Simulation summary

- hexagonal Ge$_3$La$_3$Sc$_2$ in P6$_3$/mcm, hexagonal: r2SCAN magnetic moment 0.3 μB/atom
- ZrFeRhIn in F-43m: r2SCAN magnetic moment 0.0 μB/atom